DFT results

## amorphous SiO2 with 4.1×10¹⁴ OH/cm², reaction O-[C3H9Si]* + Hf(NO3)4 → O-Hf(NO3)3* + [C3H9Si]NO3 at a full inhibitor layer of (dimethylamino)trimethylsilane (bound by SiMe3(NMe2) + H* → SiC3H9* + C2H7N; 2.8 per nm²), less one molecule per cell,, A = 1.45 nm², P = 10 Pa
transition-state theory on ωB97M-V//r2SCAN+rVV10 results
remark: not checked against measurements; one patch of a glass that a learned potential made; the slab has a lower form; with estimated vibrations
log10 of the rate constant of the reaction from the adsorbed state in s⁻¹ (250 °C): -5.4